Computed values

With r2SCAN+rVV10//rev-vdW-DF2, we obtain for the reaction Mo(N(CH3)2)4* → Mo(CH3NCH2)(N(CH3)2)3* + H* on Mo(110) precovered with 14.3 Si per nm² (1.75 nm² cell) (remark: this method puts whole depositions too far uphill; includes a transfer of charge that depends on the cell, and is probably overstated; an adsorbed state may be short-lived; the surface itself rearranges) a reaction energy for separately adsorbed reactants and products of -1.76 eV. Calculations on SiF3 on Si-terminated tetragonal MoSi2(112) with 14.5 preadsorbed F atoms per nm² (periodic surface cell of 1.24 square nanometres) with r2SCAN+rVV10//rev-vdW-DF2 (remark: the same calculation in rev-vdW-DF2 missed its lab check on clean surfaces; the surface itself rearranges; the layer rearranges into a higher form than its reference, and a lower one may exist; an adsorbed state may be short-lived; the layer has a lower arrangement that the search missed; may include a further rebuilding of the surface) yield a formation energy relative to HF(g), SiH4(g) and H2(g) of -3.76 eV and an adsorption energy difference from the bare surface (positive if weaker) of 1.18 eV. Calculations on an In atom (bonded to 5 O; 2.53 Å from the defect) at an O vacancy holding one H (charge -1; as H on metal; the missing O was bonded to 3 In and 1 Zn; nearest metals Zn at 1.8 Å, In at 1.8 Å, In at 2.2 Å, Zn at 2.9 Å and In at 3.2 Å) in a-InZnO (In:Zn = 2:1) with LAK on r2SCAN geometries (remark: such values missed their lab check, which had only other elements; a learned potential made the glass; it may ionize in a larger cell; metals trap two of the electrons, and in HSE06 such forms are almost never as stable as charge +1; the sign means little, as η is near 1) yield a QCC C_Q for In-115 of 69 MHz. Calculations on 2H-MoTe2 (P63/mmc) with Ta on 12.5% of the Mo sites (1.6×10²¹ cm⁻³) (bulk layered crystal, periodic array of neutral dopants, at the undoped r2SCAN+rVV10 lattice, no spin-orbit coupling) with HSE06 on r2SCAN+rVV10 geometries (remark: not checked against measurements; the band is ill-defined at some k-points) yield a spectral weight of the unfolded band at the Fermi surface of 71 %, a tantalum admixture in the band at the Fermi energy of 10 % and a projected weight of the undoped band on the atom to be replaced, at the Fermi surface of 9.9 %. Calculations on interstitial H in amorphous In-Ga-Zn oxide (In:Ga:Zn = 3:2:1) (174-atom sample no. 7) with hybrid DFT (HSE06) (remark: a learned potential made the glass; the activation energy is too high, to judge by measurements) yield a migration energy for long-range transport measured from the global-minimum site, charge state +1 of 1.41 eV. With DFT (r2SCAN), we obtain for a near-interface N dangling bond with three Ga back bonds for SiO2 on polar-oriented Al0.25Ga0.75N (0.9 Å into the Al0.25Ga0.75N from interface 2, the N face, (000-1), of Al0.25Ga0.75N against SiO2, total charge +1, reaction: N-H + H on an anion → bare N + H2) (remark: one path at one site in one model; a lower spin state wasn't relaxed; not checked against measurements) a forward reaction barrier of 5.69 eV. With B3LYP-D4/C-PCM with no outer waters, we obtain for aqueous [BOF2(OH)]²⁻ (tetrahedral, singlet) a highest vibrational wavenumber in the harmonic approximation of 3810 cm-1. With r2SCAN+rVV10, we obtain for a C atom (bonded to 3 H and C; one of 2 alike) of intact adsorbed HNEt2 on bare Si(100), with buckled dimers (p(2×2)) (coverage 0.85 per nm²) a d_C-H of 1.09 angstrom, a carbon–carbon bond length of 1.51 angstrom and a Δz above the uppermost heavy atom of the adsorbate-free surface of 2.7 angstrom. With r2SCAN on r2SCAN+rVV10 geometries, we obtain for the reaction Si-O + H2O → Si-OH + H-O of one molecule with one Si-O bond in FSG (SiOF) with 7 at.% F (modeled as Si36F8O68) (attack on Si bonded to 4 O, cleaving one typical 1.63 Å bond to O that bridges 2 Si at 130°) (remark: the same calculation in r2SCAN+rVV10 missed its lab check on reaction energies; the glass is a bond-switching model) a reaction energy relative to the gas-phase molecule and the pristine glass (negative = exothermic) of 0.45 eV. With LAK on r2SCAN geometries, we obtain for an In atom (bonded to 6 O at 2.13 to 2.28 Å) in a-InZnO (In:Zn = 1:1) (pristine structure from quench run 4) (remark: such values missed their lab check, which had only other elements; a learned potential made the glass; the sign means little, as η is near 1) a QCC C_Q for In-115 of -89 MHz. Calculations on Ca-doped polar orthorhombic ZrO2 (Pca2₁) with Ca on 3.12% of cation sites and charge-compensating vacancies on 1.56% of O sites (biaxially strained (+2%) (111) film, single Zr31CaO63 SQS, coherent polarization reversal by exchange of the polar and nonpolar spacer layers) with r2SCAN+rVV10 (remark: not checked against measurements) yield an energy barrier for polarization reversal of 27.3 meV per formula unit, an energy of the switched state referenced to the as-built state, dopants staying on the same sites of 11.5 meV per formula unit, a half of the polarisation reversal 2P_s along the c-axis of 43.9 μC/cm² and an out-of-plane spontaneous polarization of 25.0 μC/cm². Calculations on the amorphous phase of Ru65P35 (melt-quench model, fixed atomic positions) with LDA + Kubo-Greenwood on PBEsol geometries (remark: the same calculation in r2SCAN missed its lab check on glasses; a learned potential made the glass) yield a ρ_0 of 199 uOhm cm. With transition-state theory on r2SCAN+rVV10, we obtain for the reaction Ru(PhEt)(Et-chd) → Ru(PhEt)* + Et-chd* (Ru(PhEt)(Et-chd) = (1-ethyl-1,4-cyclohexadiene)(ethylbenzene)ruthenium) at a full inhibitor layer of butylphosphonic acid (bound by BuPO3H2 → PC4H10O3* + ½ H2; 5.6 per nm²), less one molecule per cell, on clean TiN(100) (supercell area 1.78 nm², p_gas = 10 Pa) (remark: not checked against measurements; a surface atom is drawn up, over an unknown barrier; from a constrained structure, not a true saddle; its electronic state is in doubt; the final products' energy is unknown; with estimated vibrations) a log10 of the net rate per site in s⁻¹ at 150 °C, ignoring competing reactions of -96.0, a log10 of the net rate per site in s⁻¹ at 250 °C, ignoring competing reactions of -77.9 and a log10 of the net rate per site in s⁻¹ at 350 °C, ignoring competing reactions of -65.6. Calculations on the etch step (*Ge)Ge(OH)3 + H2O(g) + H2O(g) → *GeH + Ge(OH)4(g) + H2O(g) (H2O breaking the last Ge-Ge back bond, with a second H2O as the proton's relay; once the site has reacted with 2 H2O) on H-terminated Si0.5Ge0.5(100)-(2×1) surface with one H per dimer atom (in-plane supercell area: 1.22 nm2) with RPBE//r2SCAN+rVV10 (remark: not checked against measurements; one random arrangement of the alloy) yield an E_ads of both molecules together before reaction (negative if bound) of -0.52 eV, a ΔE_r from isolated reactants to desorbed products of -0.36 eV, a reaction energy before product desorption, relative to the separated reactants of -0.25 eV and an energy required to desorb both product molecules into the gas phase of -0.12 eV. With r2SCAN on HSE06 geometries, we obtain for the platinum interstitial (Pt_i) in β-N4Si3 (charge -1, spin 1/2, about C3h symmetry, nucleus: N with 3 Si at 1.73 to 1.74 Å, 5.99 Å from the atom with the most spin, mean of 6 alike) (remark: this charge is never the stable one) a quadrupolar coupling constant C_Q for nitrogen-14 of -2.33 MHz and a Voronoi atomic spin population ρ of 0.002 electrons. Calculations on Ir(CH2CHCH2)2(ads) → Ir(CH2CHCH2)(CH2CHCH)(ads) + H(ads) on Si-terminated IrSi(011) (axes b < a < c) with RPBE//rev-vdW-DF2 (remark: this method puts whole depositions too far uphill) yield a reaction energy for separately adsorbed reactants and products of 0.03 eV.